With PBEsol+SOC, we obtain for intermetallic YUBi₂ [P4/mmm] (remark: doubtful) a ΔE_mix vs. Fm3̄m UBi and Fm3̄m YBi of -1.718 meV/atom.